Calculated properties

harmonic transition-state theory on optB88-vdW//rev-vdW-DF2 run on MoO(OH)Cl* → MoOCl* + OH* on the Mo/N-terminated β-Mo2N(001) surface (remark: the same calculation in rev-vdW-DF2 missed its lab check on barriers) finished: log10(k_f/s⁻¹) at 200 °C = 6.8, log10(k_f/s⁻¹) at 300 °C = 7.8, log10(k_f/s⁻¹) at 400 °C = 8.5, log10 of the backward rate constant in site⁻¹ s⁻¹ at 300 °C and unit coverages = 9.5
B3LYP-D4/C-PCM run on the third transition state in the aqueous cleavage of the Si-N bond of Si(OH)3-NHSiH3 (a cluster model of silicon nitride) by water (helped by ethylenediamine), 3 further explicit waters, etchant at 1 mol/L, associative path; at this point: Si-N breaks finished: Si–N_LG distance (LG: leaving group) = 2.392 Å, imaginary-mode frequency ν_i (magnitude) = 183 1/cm
ωB97M-V/SMD//B3LYP-D4 run on third transition state in the aqueous cleavage of the Si-O bond of SiF3-OSiH3 (a cluster model of SiO2) by water (helped by NH3), 3 further explicit waters, etchant at 1 mol/L, associative path; at this point: Si-O forms finished: Wiberg bond index of the Si–O bond to the leaving group = 0.62, q_IAO(central Si) = 1.97 e, charge of the departing O atom in the intrinsic atomic orbital basis = -1.01 e, Wiberg index for the partially formed Si-O bond = 0.11
RPBE + dilute-defect thermodynamics run on cubic NiSi2 in Fm-3m, missing nickel atom (remark: the same calculation in r2SCAN missed its lab check on diffusion in compounds; which defect holds an off-stoichiometry is unsure) finished: apparent activation energy of defect formation at 300 °C in the perfectly stoichiometric compound = 0.76 eV, effective defect formation energy E_f,eff from the local Arrhenius slope of concentration at 300 °C, off-stoichiometric with 0.2 at.% excess Ni = 1.39 eV, effective defect formation energy E_f,eff from the local Arrhenius slope of concentration at 300 °C, off-stoichiometric with 0.2 at.% excess Si = 0.07 eV